Computed values

rutile VO2(100) (P4_2/mnm), film 4.6 angstroms in thickness
functional: GGA-PBE
work function Φ: 5.5 eV
expt.: VO2 (P21/c): work function 4.81 eV